We ran r²SCAN+D4 on orthorhombic NbI3 (niobium(III) iodide) [No. 59] (remark: the crystal is unstable) and found that its iodine loss energy referenced to the elemental solid is 0.21 eV per I atom.
When Na2GeO2Te [Cc] is calculated with r²SCAN, the cell volume per atom is 21.1 Å^3/atom.
We ran r²SCAN+rVV10 on orthorhombic WLuN3 [No. 26] and found that its total magnetic moment per atom is 0.00 μB per atom.
When rhombohedral HoScO3 (holmium scandium oxide) [No. 155] is calculated with the learned potential PET-OMat, at its own relaxed structure and not DFT's, the average atomic volume at the MLIP-relaxed geometry is 13.22 Å^3/atom, the formation energy E_f from a purely MLIP-based relaxation is -3.516 eV/atom and the ML-potential energy above competing phases at the potential's own optimised structure is 70 meV atom⁻¹.